Calculations on La2I5Br (Amm2) with SevenNet-l3i5+D3(BJ) (machine-learned potential) yield a bulk modulus B0 of 19 GPa.
With rev-vdW-DF2, we obtain for Sn3PtLa (I4mm, #107) a computed energy gap of 0.00 eV.
With r2SCAN, we obtain for ZnMgGeO4 (Imma, #74) a mean interatomic distance between zinc and its 6 nearest neighbouring atoms of 2.091 Å.
With r2SCAN+rVV10, we obtain for ZrMn2S6 (P-3m1) a mass density of 3.686 g/cm3, an average distance from each atom to its closest neighbor of 2.424 Å, a lattice parameter a of 3.489 Å, a length of lattice vector c of 16.81 Å and an average distance from the Zr site to its 6 nearest neighbors of 2.528 Å.
Calculations on HgMn3S2Te2 (P3m1, #156) with PBEsol (remark: not the ground state) yield an average DOS within approximately ±0.2 eV of the Fermi level of 0.481 states/eV per atom, a spin polarization near the Fermi level of -65.69 % and a max. atomic spin moment ms of 4.323 μ_B.
With PET-OMat-S (machine-learned potential), we obtain for ZnAu2Sn (Fm-3m) (remark: doubtful: the cell is unstable against strain in DFT) a second-order elastic constant C11 of 64.93 GPa, a second-order elastic constant C12 of 76.93 GPa and a second-order elastic constant C44 of -29.14 GPa.
With r2SCAN, we obtain for B4AlPSb4 (R3m, #160) (remark: without LO-TO splitting) an ω_max(Γ) of 717 1/cm.
With SevenNet-0 (machine-learned potential), we obtain for AlNi2 (Fd-3m, #227) an E_f of -0.29 eV atom⁻¹.